optB88-vdW//r2SCAN+rVV10 predicts that the reaction O-H* + Ru(tmm)(CO)3 → O-Ru(CO)3(tmm·H)* (Ru(tmm)(CO)3 = tricarbonyl(trimethylenemethane)ruthenium) at a full inhibitor layer of butyl(dimethylamino)dimethylsilane (bound by SiMe2(nBu)(NMe2) + H* → SiC6H15* + C2H7N; 0.7 per nm²) on methylated amorphous SiO$_2$ with 2.8 Si-CH$_3$/nm² and 1.4 OH/nm² (model of SiOCH) (simulation cell cross-section 1.45 nm²) (remark: not checked against measurements; one patch of a glass that a learned potential made; the slab may have a lower form) has a ΔE$_{rxn}$ (separated reactants → adsorbed products) of -0.15 eV.